Computed values

gaseous VCl3(NMe2)⁺, singlet, cation of: trichloro(dimethylamido)vanadium
functional: ωB97X-D3(BJ)
Hirshfeld charge on the V atom: 0.46 e
least positive Hirshfeld charge on one Cl atom: 0.03 e
most positive Hirshfeld charge on one Cl atom: 0.08 e
Hirshfeld charge on the dimethylamido ligand: 0.41 e

gaseous V(OMe)3⁺, doublet, cation of: trimethoxovanadium
functional: ωB97X-D3(BJ)
Hirshfeld charge on the V atom: 0.79 e
Hirshfeld charge on each methoxo ligand: 0.07 e
Hirshfeld spin population on the V atom: 1.07
Hirshfeld spin population on each methoxo ligand: -0.02